formula, method, remark, "harmonic ΔG_ads at 200 °C, 10 Pa [eV]", "harmonic ΔG_ads at 300 °C, 10 Pa [eV]", "harmonic ΔG_ads at 400 °C, 10 Pa [eV]"
POF₃ on Pt(111), optB88-vdW//rev-vdW-DF2, the same calculation in rev-vdW-DF2 missed its lab check on binding energies, 0.75, 0.97, 1.19